Within r2SCAN, Nb4BSe5 (space group C2/m) is found to have a formation energy of -0.97 eV per atom.
C6H14I4N2O2Zn (space group P-1) was studied in r2SCAN+rVV10, where its N 2p PDOS per atom integrated over occupied states equals 3.9, its normalized first moment of the occupied N 2p projected density of states about the VBM equals -8.71 eV, its H 1s PDOS per atom integrated over occupied states equals 0.5, its normalized first moment of the occupied H 1s projected density of states about the VBM equals -7.61 eV, its Zn 3d PDOS per atom integrated over occupied states equals 10 and its normalized first moment of the occupied Zn 3d projected density of states about the VBM equals -5.83 eV.
Within r2SCAN, CsOsF6 (space group R-3m) is found to have an energy above the hull (EAH) of 0.0 meV atom⁻¹, an atomisation energy per atom of 4.19 eV per atom, a density of 4.88 g/cm3 and a ΔEf with SOC of -2.428 eV per atom.
Within r2SCAN, Li2Pt2Zn3Al (space group P-4m2) is found to have a L* (CIELAB colour) of 93, a CIELAB a* of -5, a CIELAB b* of 21 and a colour coordinate C* (CIELAB) of 22.
Ni(N2H4)3(NO3)2 (space group P-3c1) was studied in r2SCAN+rVV10, where its Ni 3d PDOS per atom integrated over occupied states equals 8.3, its normalized first moment of the occupied Ni 3d projected density of states about the VBM equals -1.47 eV, its O 2p PDOS per atom integrated over occupied states equals 4.5, its normalized first moment of the occupied O 2p projected density of states about the VBM equals -4.25 eV, its N 2p PDOS per atom integrated over occupied states equals 3.3 and its normalized first moment of the occupied N 2p projected density of states about the VBM equals -6.64 eV.
Na3MoH8 (space group I-42m) was studied in r2SCAN, where its first-neighbor distance r(Mo–H) equals 1.74 Å and its first-neighbor distance r(Na–H) equals 2.25 Å.
Within r2SCAN+rVV10, Sc2Te3 (space group P2_1/m) is found to have an electron effective mass m* of 0.70 m0.
Zr2Pd9Sb (space group P4/mmm) was studied in r2SCAN, where its ⟨V_Bader⟩(Zr) equals 12.4 Å^3, its ⟨V_Bader⟩(Pd) equals 16.7 Å^3 and its ⟨V_Bader⟩(Sb) equals 18.0 Å^3.
MoPdPt6 (space group P4/mmm) was studied in r2SCAN, where its volume-normalized absorption cross section of a small nanosphere in water (400–700 nm) equals 8.6 μm²/μm³ and its volume-normalized absorption cross section of a small nanosphere in water (700–1350 nm) equals 1.8 μm²/μm³.
Within r2SCAN, Ti2Ta3Mo4 (space group P-3m1) is found to have a ⟨V_Bader⟩(Ti) of 10.3 Å^3, a ⟨V_Bader⟩(Ta) of 17.2 Å^3 and a ⟨V_Bader⟩(Mo) of 19.0 Å^3.
Sr6Au3P (space group P21/c) was studied in r2SCAN, where its Au 5d PDOS per atom integrated over occupied states equals 9.9, its barycentre of the filled part of the Au 5d band referenced to the Fermi energy equals -4.52 eV, its P 3p PDOS per atom integrated over occupied states equals 5.0 and its barycentre of the filled part of the P 3p band referenced to the Fermi energy equals -2.09 eV.
AmZrO3 (space group Pnma) was studied in r2SCAN, where its first-neighbor distance r(Zr–O) equals 2.12 Å and its first-neighbor distance r(Am–O) equals 2.47 Å.